formula & space group & system & method & remark & result \\
\hline
TaC & - & (110)-oriented slab, about 8 Å thick, with Ti for the outermost Ta & GGA-PBEsol & - & electronic density of states near the Fermi level (within about 0.2 eV) 0.347 states/eV per atom \\
D019 Mg$_{3}$Sn & - & - & GGA-PBE & - & electronic density of states near the Fermi level (within about 0.2 eV) 0.456 states/eV per atom \\
(001)-oriented MnP-type CrP surface & Pnma & 11.9 Å film & GGA-PBEsol & doubtful & electronic density of states near the Fermi level (within about 0.2 eV) 1.095 states/eV per atom \\
(111)-oriented bcc Mo surface & - & 3.6 Å film & r²SCAN & - & electronic density of states near the Fermi level (within about 0.2 eV) 1.782 states/eV per atom \\
(11$\bar{2}$0)-oriented L11 PtPd surface & - & 9.6 Å film & GGA-PBEsol & - & electronic density of states near the Fermi level (within about 0.2 eV) 1.921 states/eV per atom \\
(10$\bar{1}$0)-oriented TiNbRu$_{4}$Al$_{2}$ surface & R$\bar{3}$m & 5.0 Å film & GGA-PBEsol & - & electronic density of states near the Fermi level (within about 0.2 eV) 0.773 states/eV per atom \\
(110)-oriented C11b WSi$_{2}$ surface & - & 6.8 Å film & GGA-PBE & - & electronic density of states near the Fermi level (within about 0.2 eV) 0.678 states/eV per atom \\
Fe & - & (111)-oriented slab, about 8 Å thick, with Ru for the outermost Fe & WC & - & electronic density of states near the Fermi level (within about 0.2 eV) 1.522 states/eV per atom; spin polarization P close to the Fermi level -0.65 %; largest single-site spin moment (m$_{max}$) 0.061 μB \\